Calculations on CdAl4As2P2S in Pm with r2SCAN meta-GGA yield an electron effective mass of 0.33 m0.
With r2SCAN meta-GGA, we obtain for In3AlGaP5 in C2221 an electron effective mass of 0.12 m0.
Calculations on the yttrium scandium nitride YScN2 in Pmmm with EV93 (remark: doubtful: the gap is so narrow that the bands may be inverted) yield an electron effective mass of 0.20 m0.
Calculations on Li3Hg2In3SeS7 in P1 with HLE16 yield an electron effective mass of 0.37 m0.
Calculations on Cs4H3Br in Pmmm with r2SCAN meta-GGA (remark: doubtful) yield an electron effective mass of 0.63 m0.
Calculations on LiMnCl3 in R-3 with DFT (PBEsol) (remark: doubtful) yield an electron effective mass of 3.27 m0.
With r2SCAN+rVV10, we obtain for the hafnium iron palladium antimonide Hf2FePdSb2 in I-42d an electron effective mass of 0.90 m0.
With r2SCAN meta-GGA, we obtain for RbBr2Cl in Cm an electron effective mass of 0.83 m0.
With TASK, we obtain for CsKAs3 in Fmmm an electron effective mass of 1.53 m0.
With r2SCAN meta-GGA, we obtain for ordered TiRhAs0.75P0.25 in P-43m an electron effective mass of 0.61 m0.
Calculations on a sheet of gamma-palladium(II) chloride (4-layer) with HSE06 hybrid DFT yield an electron effective mass of 0.75 m0.
With rMGGAC, we obtain for the strontium magnesium bismuth phosphide Sr2MgBiP in Cmc2_1 an electron effective mass of 0.37 m0.
Calculations on CsSnFBr2 in P2_1/m with r2SCAN meta-GGA yield an electron effective mass of 0.55 m0.
With DFT (PBEsol), we obtain for AgZnPS2O2 in C2 an electron effective mass of 0.31 m0.
With TASK, we obtain for the calcium magnesium mercury oxide CaMg2Hg3O6 in C2/m an electron effective mass of 0.58 m0.
Calculations on ordered Ba0.25Sr0.75O2 in Immm with r2SCAN+D3(BJ) yield an electron effective mass of 0.60 m0.
Calculations on ordered Cd0.8Hg0.2Te in Cm with DFT (PBEsol) yield an electron effective mass of 0.03 m0.
Calculations on the lanthanum ytterbium selenide LaYbSe3 in Cmcm with DFT (PBEsol) yield an electron effective mass of 0.55 m0.
Calculations on LiAgAl2S4 in I-4 with r2SCAN meta-GGA yield an electron effective mass of 0.30 m0.
With DFT (PBEsol), we obtain for YLuSc2InN5 in C2 (remark: doubtful) an electron effective mass of 0.31 m0.
Calculations on a sheet of CaTlSCl in R3m (1 layer thick) with rev-vdW-DF2 yield an electron effective mass of 0.98 m0.
Calculations on the rubidium nickel chloride Rb2NiCl5 in I4mm with DFT (PBEsol) yield an electron effective mass of 1.58 m0.
Calculations on Al2SnIBr5 in P1 with SOGGA11 yield an electron effective mass of 2.30 m0.
With r2SCAN meta-GGA, we obtain for CaMgTaN3 in P21/m an electron effective mass of 0.51 m0.
With DFT (PBEsol), we obtain for LaTaN2O in P2_1/m an electron effective mass of 0.90 m0.
Calculations on K4Ag3AuZr2S8 in C2 with DFT (PBEsol) yield an electron effective mass of 0.36 m0.
With rVV10, we obtain for a sheet of hafnium disulfide in R-3m (1 layer thick) an electron effective mass of 0.44 m0.
Calculations on the copper indium titanium selenide Cu3InTiSe4 in P-43m with r2SCAN meta-GGA yield an electron effective mass of 1.16 m0.
With MVS, we obtain for a sheet of germanium selenide in R-3m (4-layer) an electron effective mass of 0.28 m0.
With HSEsol, we obtain for a sheet of HfSn4S9Se in Cm (1 layer thick) an electron effective mass of 0.76 m0.
Calculations on ordered Hf0.5Ti0.5Si0.5Ge0.5O4 in Imm2 with r2SCAN meta-GGA yield an electron effective mass of 1.05 m0.
With DFT-LDA, we obtain for CsKS in P4/nmm an electron effective mass of 0.35 m0.